Calculated properties

DFT (r2SCAN) run on K2Te (P4/nmm) (remark: without LO-TO splitting) finished: top zone-centre optical mode = 150 1/cm